DFT results

Compound; Space group; System; Functional; Remark; Result
amorphous InGaZnO4 (a-InGaZnO4); -; "O atom (neighbours Ga at 1.87 Å (which has 4 O), Zn at 2.00 Å (2 O), Zn at 2.09 Å (4 O), In at 2.23 Å (6 O); 2.92 Å from the defect) at an O vacancy (charge +1; the missing O was bonded to 1 Ga and 2 Zn; nearest metals Zn at 1.8 Å, Zn at 2.6 Å, Ga at 3.5 Å, Zn at 3.6 Å and Zn at 3.6 Å)"; LAK on r²SCAN geometries; "a learned potential made the glass; it may ionize in a larger cell; this form is never the stable one in HSE06"; "N_s↑ − N_s↓ in the atom's PAW sphere 0.008 electrons; spin-up minus spin-down p occupancy of the atom's PAW sphere 0.047 electrons"
gaseous phenol; -; -; ωB97M-V without VV10//ωB97X-D3(BJ); -; "total dipole moment 1.28 D; mean static electronic polarizability volume α′ 11.2 Å³"
interstitial molecular O2 in amorphous In-Ga-Zn-O with In:Ga:Zn of 1:2:1; -; at a site beside a void where it rests at charge 0 as a triplet O2 molecule, with O bonded to In at 2.59 Å, and O bonded to In at 2.45 Å; HISS; "a learned potential made the glass; not checked against measurements, and a related check on crystals missed; one site in one model"; transition level (0/2−) below E_c 1.42 eV
cubic scandium trialuminide; Pm-3m, cubic; free-standing (111) nanofilm (thickness 3.07 nm), 13 atomic layers, with 3.5 H atoms/nm² adsorbed in an ordered layer on the top face, 300 K, current along [10-1]; DFT-r2SCAN; not checked against measurements; "G_ball/W 14.7 G₀/nm; area-specific ballistic conductance G_bal/A 0.372 ×10¹⁵ S/m²; (G_bal/A)/(G_bal/A)_bulk 0.651; conductivity normalised by its bulk value at the same constant τ 0.460; ballistic conductance normalized to the clean-film value in the same crystallographic direction 0.987"
B3 aluminum arsenide; -; oxygen replacing arsenic; DFT-HSE06; "a charge may not be stable; this method missed its lab check on levels"; "no-phonon line energy for hole trapping by the defect in charge state 0 1.39 eV; lattice relaxation energy for hole capture by the 0 charge state 0.50 eV; mean phonon energy E_ph for capture of a hole by the 0 charge state 31 meV; HR factor S, lower limit (h⁺ capture, charge state 0) 16.0; crossing-point barrier for nonradiative multiphonon hole capture by the center in charge state 0 0.39 eV; peak emission energy E_em for hole capture at charge 0 (if radiative) 0.89 eV"
F at an interstitial site in amorphous In-Ga-Zn oxide (In:Ga:Zn = 2:1:1 at. ratio); -; at a site where it rests at charge -1 as a fluoride ion, with F bonded to In at 2.14 Å, In at 2.19 Å, Fermi level at the conduction band minimum, against ½F2; DD-PBE0; "a learned potential made the glass; not checked against measurements; one site in one model"; E^f (q = -1) -3.88 eV
cubic tungsten; Im-3m, cubic; free-standing (110) nanofilm (thickness 0.67 nm), 3 atomic layers, with 7 O atoms/nm² adsorbed in an ordered layer on the top face; DFT-r2SCAN; this method missed its lab check on elements' work functions; electron work function W, mean of the top and bottom sides 5.07 eV
reaction Ni(dmap)2* + H* → Ni(dmap)* + Hdmap* on Si-terminated NiSi2(111); -; Hdmap: 1-dimethylamino-2-propanol, dmap: 1-dimethylamino-2-propoxide; optB88-vdW//rev-vdW-DF2; this method puts whole depositions too far uphill; reaction energy E_rxn, non-interacting separate adsorbates -2.17 eV